DFT results

- a free-standing (110) film of 8 cation layers cut from polar orthorhombic (Pca21) HfO2, polar axis c, in-plane lattice relaxed, with areas as cut, bare: r2SCAN+rVV10 (remark: not checked against measurements; the k-mesh can miss a band edge) ionisation energy (mean of both faces) 5.97 eV, electron affinity (mean of both faces) 1.62 eV, calculated band gap (counting any surface states) 4.36 eV
- free-standing (100) slab of tetragonal (P42/nmc) ZrO₂ with 8 cation layers, lattice allowed to relax in the film plane, areas evaluated as cut, nothing adsorbed, axes of the 3.6 × 3.6 × 5.2 Å cell: one-shot HSE06 on r2SCAN+rVV10 orbitals and geometries (remark: not checked against measurements; the film left that phase as it relaxed, and what it became depends on the search; the k-mesh can miss a band edge) ionisation energy (mean of both faces) 7.61 eV, electron affinity (mean of both faces) 2.02 eV, calculated band gap (counting any surface states) 5.59 eV